First-principles data

PBEsol run on Nb in Fm-3m finished: volumetric mass density = 8.538 g cm⁻³, mean distance to the closest neighbouring atom = 2.945 angstrom, a-axis lattice constant = 4.165 angstrom, mean Nb-site bond distance (CN = 12) = 2.945 angstrom [lab value: Nb (bc cubic, Im-3m): density 8.57 g/cm³ (293 K)]
r2SCAN run on Ni₇W in I4/mmm finished: volumetric mass density = 11.16 g cm⁻³, mean distance to the closest neighbouring atom = 2.464 angstrom, a-axis lattice constant = 3.563 angstrom, unit-cell parameter c = 13.94 angstrom, mean Ni-site bond distance (CN = 12) = 2.500 angstrom
r²SCAN+rVV10 run on Hf3ZrS6Se2 in C2/m finished: volumetric mass density = 5.827 g cm⁻³, mean distance to the closest neighbouring atom = 2.558 angstrom, a-axis lattice constant = 24.73 angstrom, unit-cell edge length b = 3.668 angstrom, unit-cell parameter c = 6.349 angstrom, interaxial angle β in the conventional cell = 104.8 degrees
r2SCAN run on Co2Al2Pb in P-3m1 finished: volumetric mass density = 8.191 g cm⁻³, mean distance to the closest neighbouring atom = 2.412 angstrom, a-axis lattice constant = 4.249 angstrom, unit-cell parameter c = 4.915 angstrom, mean Pb-site bond distance (CN = 6) = 2.562 angstrom
PBEsol run on Lu₂CN₂O₂ in P3̄m1 finished: volumetric mass density = 7.705 g cm⁻³, mean distance to the closest neighbouring atom = 1.767 angstrom, a-axis lattice constant = 3.608 angstrom, unit-cell parameter c = 8.068 angstrom, mean Lu-site bond distance (CN = 7) = 2.320 angstrom
r²SCAN+rVV10 run on Mg₂Pb₃S₅ in R3m finished: volumetric mass density = 5.393 g cm⁻³, mean distance to the closest neighbouring atom = 2.582 angstrom, a-axis lattice constant = 4.069 angstrom, unit-cell parameter c = 53.50 angstrom, mean Mg-site bond distance (CN = 4) = 2.478 angstrom
r2SCAN run on RhLi₃O₄ in I4/mmm finished: volumetric mass density = 3.825 g cm⁻³, mean distance to the closest neighbouring atom = 1.985 angstrom, a-axis lattice constant = 5.321 angstrom, unit-cell parameter c = 5.755 angstrom, d_avg (Li site to first-shell neighbours) = 2.279 angstrom
r2SCAN run on SnPb₃S₄ in P4/mmm, P4/mmm site ordering finished: volumetric mass density = 6.883 g cm⁻³, mean distance to the closest neighbouring atom = 2.947 angstrom
r2SCAN run on Ga₃NbAl₄ in I4/mmm finished: volumetric mass density = 5.215 g cm⁻³, mean distance to the closest neighbouring atom = 2.687 angstrom, a-axis lattice constant = 4.667 angstrom, unit-cell parameter c = 11.98 angstrom, mean Al-site bond distance (CN = 14) = 2.957 angstrom
r2SCAN run on Mg2Zn2SSe3 in R3m finished: volumetric mass density = 3.956 g cm⁻³, mean distance to the closest neighbouring atom = 2.462 angstrom, a-axis lattice constant = 4.043 angstrom, unit-cell parameter c = 39.88 angstrom, mean Mg-site bond distance (CN = 4) = 2.517 angstrom
PBEsol run on CuAg₂AsSe₄ in Aem2 finished: volumetric mass density = 5.906 g cm⁻³, mean distance to the closest neighbouring atom = 2.411 angstrom, a-axis lattice constant = 8.173 angstrom, unit-cell edge length b = 8.817 angstrom, unit-cell parameter c = 10.46 angstrom
r2SCAN run on TlTe in I4/mcm finished: volumetric mass density = 8.026 g cm⁻³, mean distance to the closest neighbouring atom = 3.097 angstrom, a-axis lattice constant = 8.623 angstrom, unit-cell parameter c = 7.390 angstrom, mean Te-site bond distance (CN = 2) = 2.911 angstrom [lab value: TlTe (tetragonal, I4/mcm): density 8.42 g/cm³]